Simulation summary

MoPt2-type Ni2V, -2.4% (001) biaxial strain by DFT-PBEsol => calculated E_gap 0.0 eV
CuHfGe (P-6m2, No. 187), same cell size and shape as HfCuSn by DFT-r2SCAN => electronic density of states near the Fermi level (within about 0.2 eV) 0.416 states/eV per atom, direction-averaged Drude plasma frequency 2.340 eV, Drude ħω_p (ab-plane component) 2.287 eV, ħω_p,c 2.442 eV, ⟨ρλ⟩ (orientational average) 29.61 10⁻¹⁶ Ω m², ρ0λ within the basal plane 31.10 10⁻¹⁶ Ω m²